At the PBEsol on HSE06 geometries level, a substitutional Ca impurity at the Al site paired with a substitutional Ge impurity at the Al site in alpha-Al2O3 (charge +2, spin 1, about C1 symmetry, nucleus: Ge with 6 O at 1.87 to 1.93 Å, part of the defect, 5.3 Å from the atom with the most spin) (remark: the isotropic part lacks core polarization) shows an isotropic hyperfine coupling A_iso of the ⁷³Ge nucleus of 0.34 MHz and a uniaxial part (A∥ − A_iso)/2 of the Ge-73 hyperfine tensor of -0.01 MHz.
At the PBEsol on HSE06 geometries level, Al on Ge's site next to F on O's site in α-quartz GeO2 (P3121) (charge -1, spin 1/2, about C1 symmetry, nucleus: Ge with 3 O at 1.79 Å, with the most spin) (remark: this charge is never the stable one; the isotropic part lacks core polarization) shows an isotropic hyperfine coupling A_iso of the ⁷³Ge nucleus of -728 MHz and a uniaxial part (A∥ − A_iso)/2 of the Ge-73 hyperfine tensor of -12.8 MHz.
At the r2SCAN on HSE06 geometries level, a substitutional Ga dopant paired with a lattice vacancy in Ge (at the measured lattice, charge 0, spin 1/2, about Cs symmetry, nucleus: Ge with 4 Ge at 2.45 to 2.48 Å, 2.48 Å from the atom with the most spin, mean of 2 alike) (remark: sensitive to the k-mesh; rough, as it's sensitive to the k-mesh; the isotropic part lacks core polarization) shows an isotropic hyperfine coupling A_iso of the ⁷³Ge nucleus of -9.46 MHz and a uniaxial part (A∥ − A_iso)/2 of the Ge-73 hyperfine tensor of -2.40 MHz.
At the r2SCAN on HSE06 geometries level, a substitutional Fe impurity at the Ga site paired with a substitutional Ge impurity at the Ga site in beta-Ga2O3 (No. 12) (charge +1, spin 5/2, on the Ga site with 4 O at a mean 1.84 Å and the Ga site with 6 O at a mean 2.00 Å, about C1 symmetry, nucleus: Ge with 4 O at 1.75 to 1.77 Å, part of the defect, 3.51 Å from the atom with the most spin) (remark: the isotropic part lacks core polarization) shows an isotropic hyperfine coupling A_iso of the ⁷³Ge nucleus of -0.53 MHz and a uniaxial part (A∥ − A_iso)/2 of the Ge-73 hyperfine tensor of -0.05 MHz.
According to PBEsol on HSE06 geometries, a substitutional Ag impurity at the Si site in zinc blende Si0.5Ge0.5 (an ordered alloy, charge -1, spin 1, about C3v symmetry, nucleus: Ge with 3 Si at 2.36 to 2.37 Å and 1 Ag at 2.44 Å, 2.44 Å from the atom with the most spin) (remark: the ground state is unsure; rough, as it's sensitive to the k-mesh; the isotropic part lacks core polarization) has an isotropic hyperfine coupling A_iso of the ⁷³Ge nucleus of 3.94 MHz and a uniaxial part (A∥ − A_iso)/2 of the Ge-73 hyperfine tensor of 0.16 MHz.
According to DD-PBE0 on HSE06 geometries, Ge on La's site next to N on O's site in hexagonal La2O3 (P-3m1) (charge +3, spin 1/2, on the O site with 4 La at a mean 2.39 Å, about C1 symmetry, nucleus: Ge with 3 O at 1.75 to 1.77 Å and 1 N at 1.91 Å, part of the defect, 1.91 Å from the atom with the most spin) (remark: the isotropic part lacks core polarization) has an isotropic hyperfine coupling A_iso of the ⁷³Ge nucleus of 16.8 MHz and a uniaxial part (A∥ − A_iso)/2 of the Ge-73 hyperfine tensor of 0.60 MHz.
At the hybrid DFT (HSE06) level, C on N's site next to Ge on Al's site in wurtzite AlN (P63mc) (charge +1, spin 1/2, about Cs symmetry, nucleus: Ge with 3 N at 1.88 to 1.89 Å and 1 C at 1.89 Å, part of the defect, 1.89 Å from the atom with the most spin) (remark: the isotropic part lacks core polarization) shows an isotropic hyperfine coupling A_iso of the ⁷³Ge nucleus of 16.4 MHz and a uniaxial part (A∥ − A_iso)/2 of the Ge-73 hyperfine tensor of 0.35 MHz.
According to r2SCAN on HSE06 geometries, a substitutional Be dopant paired with a substitutional Ge dopant in C (No. 227) (charge -1, spin 1/2, about C3v symmetry, nucleus: Ge with 3 C at 1.80 Å and 1 Be at 1.88 Å, part of the defect and with the most spin) (remark: the isotropic part lacks core polarization) has an isotropic hyperfine coupling A_iso of the ⁷³Ge nucleus of -281 MHz and a uniaxial part (A∥ − A_iso)/2 of the Ge-73 hyperfine tensor of -26.0 MHz.